First-principles data

Pd on C's site in Si2CN4 (space group Aea2) was studied in DD-RSH-CAM (remark: this charge state isn't settled), where its distance between Pd and its nearest neighbor N in the -1 charge state equals 1.82 Å, its displacement of Pd from the lattice site in charge state -1 equals 0.65 Å, its distance between Pd and its nearest neighbor N in the -2 charge state equals 1.81 Å, its displacement of Pd from the lattice site in charge state -2 equals 0.63 Å, its distance between Pd and its nearest neighbor N in the -3 charge state equals 2.04 Å and its displacement of Pd from the lattice site in charge state -3 equals 0.86 Å.